Simulation summary

[HSE06] Ir replacing one Pd atom in isolated 1L pentagonal PdS2: equilibrium charge state at midgap = 0.00 e, highest thermodynamically stable charge state = 0.00 e, lowest thermodynamically stable charge state = -1 e
[r2SCAN] tantalum (Im-3m, No. 229), one-dimensional strain normal to (100), laterally clamped (remark: past the first instability in r2SCAN): in-plane normal stress in the [010] direction at the highest stress (tensile positive, compressive negative) = 37.2 GPa, normal stress along the in-plane direction transverse to [010] at the highest stress (tensile positive, compressive negative) = 37.2 GPa, smallest tantalum–tantalum separation at maximum stress between atoms that were neighbours at zero strain = 3.3 Å, longest Ta–Ta bond length at peak stress (bonds as defined in the unstrained crystal) = 4.99 Å
[r2SCAN] oxygen vacancy near the a-Al2O3/a-InGaZn4O7 interface, 0.2 Å into the amorphous Al2O3 from interface 1, at a site bonded to 1 Al + 1 Ga + 2 Zn, Fermi level at the VBM of amorphous InGaZn4O7, against O2 molecules (remark: one site in one model; not converged with the cell's size; not checked against measurements): formation energy (q = 0) = 4.83 eV
[r2SCAN] C (Fd-3m), Al on C's site next to O on C's site, in its lowest form at each charge: acceptor level (0/−) above Ev = 2.54 eV, pressure dependence of the (0/-1) level above EV, d(ET − EV)/dP = -2 meV/GPa, d[EC − ε(0/-1)]/dP = 7 meV/GPa
[r2SCAN on HSE06 geometries] β-silicon nitride (P63/m, No. 176), Hf replacing Si (HfSi), charge -1, spin 1/2, about Cs symmetry, nucleus: Hf with 5 N at 2.00 to 2.72 Å, part of the defect and with the most spin: local spin population from Voronoi analysis = 0.367 electrons
[r2SCAN] amorphous InGaZnO_x (In/Ga/Zn molar ratio 1/4/1), Ga atom (bonded to 4 O; 2.90 Å from the defect) at an O vacancy (charge +2; the missing O was bonded to 1 In and 2 Ga; nearest metals Ga at 2.4 Å, In at 2.5 Å, Ga at 2.9 Å, Ga at 2.9 Å and Ga at 3.3 Å) (remark: not checked against measurements; a learned potential made the glass; without the cell's charged background, about 0.2 eV higher per unit of positive charge; with the core hole its sign may differ): ΔEB(Ga 1s, initial state) with respect to the pristine-film Ga average = 0.15 eV, Ga 1s binding energy shift without final-state effects, relative to the same atom in the absence of the defect = 0.16 eV
[ωB97M-V//ωB97X-D3(BJ)] reaction TiCl3Br(g) + e⁻ → TiCl2Br⁺(g) + Cl⁻(g) + e⁻ (remark: not checked against measurements): 0 K thermochemical limit for the reaction = 9.12 eV
[HSE06 on r2SCAN geometries] low-density amorphous InGaZnO4 (4.75 g/cm³), O atom (bonded to 2 Ga and 1 Zn at 1.83 to 2.02 Å), quenched structure 3, no defects (remark: such values missed their lab check; a learned potential made the glass): ¹⁷O QCC (C_Q) = 6.08 MHz
[a collision-limit estimate on ωB97M(2)//PBE0-D3(BJ)] gas-phase reaction TaF5(NMe3) → TaF5 + NMe3 (remark: not checked against measurements): upper limit of log10 k∞ (k∞ in s⁻¹) at 200 °C = 1.8, upper limit of log10 k∞ (k∞ in s⁻¹) at 300 °C = 4.6, upper limit of log10 k∞ (k∞ in s⁻¹) at 400 °C = 6.5
[r2SCAN ΔSCF on r2SCAN+rVV10 geometries] α-cristobalite SiO2(101) with 4.9 single silanols per nm², O atom (in C7H12NOZr; bonded to H and Zr; accepting an H bond from O, donating an H bond to O) of the adsorbed product of the step O-Zr(C5H5)(NMe2)2* + H2O → O-Zr(C5H5)(NMe2)(OH)* + HNMe2 (earlier: ZrCp(NMe2)3 binds at O-H and loses NMe2 as HNMe2), coverage 0.61 per nm² (remark: its lab check passed, but had no case like this; the product may have lower forms): O 1s XPS peak position on a binding-energy scale zeroed at the adsorbate-free surface's vacuum level and calibrated with one measured line = 537.12 eV, O 1s BE shift from the substrate signal = -0.85 eV, O 1s XPS shift due to initial-state effects, measured from the substrate's own peak = -0.36 eV, O 1s final-state shift vs. the substrate line = -0.49 eV
[optB88-vdW//rev-vdW-DF2] surface reaction Mo(PF3)5_ads → Mo(PF3)4_ads + PF3_ads on Mo3Si(110), Si termination (remark: this method puts whole depositions too far uphill; a ligand is bound by another atom than usual): ΔEr (each adsorbed species calculated separately) = -1.62 eV
[ωB97X-D3(BJ)] gaseous AlH(OSiMe3), name: hydrido(trimethylsiloxo)aluminium: ZPVE = 3.309 eV
[rev-vdW-DF2] atomic N on CN-precovered Mo(110) (5.3 CN/nm²), in-plane cell area 1.12 nm² (remark: the layer rearranges into a higher form than its reference, and a lower one may exist): minimum adsorbate–surface N–Mo distance = 1.98 Å
[ωB97X-D3(BJ)] gaseous InMe2(tBu)⁺, doublet, cation of: (tert-butyl)dimethylindium: smallest indium–carbon internuclear separation (central atom to ligand) = 2.095 Å, longest In–C distance from the central atom to a ligand = 2.527 Å, smallest ∠(C–In–C) = 101 deg, widest C–In–C angle = 158 deg
[HSE06] silicon, Ag at a substitutional site (AgSi), ground-state structure at each charge state q (remark: the spin is unsure): ΔE^f (q = +1, EF = Ev, hydrostatic, ΔV/V0 = -1.5%) = 52 meV, ΔE^f (q = +1, EF = Ev, hydrostatic, ΔV/V0 = +1.5%) = -54 meV, change in defect formation energy at -2% biaxial strain in the (001) plane, most favorable orientation, charge state +1, Fermi level at the VBM = 64 meV, change in defect formation energy at +2% biaxial strain in the (001) plane, most favorable orientation, charge state +1, Fermi level at the VBM = -70 meV, change in defect formation energy at -1% strain under uniaxial stress along [110] for charge state +1, most favorable orientation, Fermi level at the VBM = 26 meV, change in defect formation energy at +1% strain under uniaxial stress along [110] for charge state +1, most favorable orientation, Fermi level at the VBM = -14 meV
[ωB97M(2)//PBE0-D3(BJ)] the gas-phase reaction GaH2(SiMe3) → GaH2 + SiMe3 (remark: not checked against measurements): bond dissociation enthalpy, ΔH_298 = 290.2 kJ/mol
[HSE06] monoclinic (P21/c) HfO2 with La on 6.25% of the cation sites and Mo on 3.12% of the cation sites, stress-free, one quasi-random Hf29La2MoO64 cell (remark: not checked against measurements): shortest edge length of the pseudo-cubic unit cell = 5.167 Å, intermediate pseudocubic lattice constant = 5.185 Å, maximum pseudocubic lattice parameter = 5.372 Å
[ωB97M-V/C-PCM//B3LYP-D4] aqueous cleavage of the Si-Si bond of Si(SiH3)(CH3)(OH)-SiH3 (a cluster model of silicon with carbon) by HF2⁻, 3 added explicit waters, c(etchant) = 1 mol/L, along the associative path (remark: this method missed its lab check): free energy of activation ΔG_act (25 °C, max. rise from reactants or any prior minimum) = 65.2 kJ/mol, log₁₀(k_TST/s⁻¹) per bond (25 °C, [etchant] = 1 M) = 1.4
[RPBE//rev-vdW-DF2] SiH on NiSi(111) with mixed Ni/Si termination, in-plane cell area 1.16 nm² (remark: not checked against measurements; the surface itself rearranges): average formation energy per adsorbate with respect to SiH4 and H2 gases, 11.2 adsorbates/nm² = -0.02 eV
[ωB97M-V/SMD//B3LYP-D4] the second transition state in the aqueous cleavage of the Si-O bond of Si(OH)2F-OSi(OH)3 (a cluster model of SiO2) by two HF, 3 further explicit waters, etchant at 1 mol/L, its parts already together, associative path; at this point: H transfer: Wiberg bond order (WBO) of the silicon–oxygen bond to the leaving group = 0.40, IAO-derived charge of the silicon center = 1.98 e, leaving-oxygen IAO charge = -0.90 e
[HSE06 on r2SCAN geometries] amorphous In-Ga-Zn oxide (In:Ga:Zn = 3:1:2), In atom (bonded to 5 O at 2.06 to 2.17 Å), defect-free, quenched sample 6 (remark: such values missed their lab check, which had only other elements; a learned potential made the glass): C_Q (e²qQ/h) of ¹¹⁵In = 123 MHz
[rev-vdW-DF2] C/Mo5Si3(110) adlayer system with atomic C on the Si termination, in-plane cell area 1.01 nm² (remark: the surface itself rearranges; lies above a mixture of thinner and denser layers in rev-vdW-DF2): Φ at 6.0 adsorbates per nm² = 5.18 eV, q_Bader per adsorbate (average, 6.0 nm⁻²) = -1.61 e
[PBEsol ΔSCF on r2SCAN+rVV10 geometries] uncovered (110) face of tungsten, surface W atom (bonded to 10 W, and to Si of the adsorbate; level with the adsorbate-free surface's top heavy atom) beside reacted Si(OEt)4 (split into C6H15O3Si (on W) and C2H5O (on W)), adsorbed at a surface density of 0.88 × 10¹⁴ per cm² (remark: its lab check passed, but had no case like this; other products may be lower): W 4f7/2 BE (vs. EF, one-point calibration to experiment) = 30.90 eV, W 4f7/2 BE shift from the substrate signal = -0.49 eV
[ωB97M-V/SMD//B3LYP-D4 with no outer waters] [Cu(S2O3)(H2O)3] in aqueous solution, square pyramidal, doublet, ligand bound by 1 S and 1 sulfuryl O; ligand, in any protonation state: thiosulfate: IAO-derived charge on the copper atom = 1.29 e, S2O3 ligand charge (IAO) = -1.51 e, mean IAO fragment charge per aquo ligand = 0.07 e, highest IAO charge on any H atom = 0.442 e, Cu atomic spin density = 0.65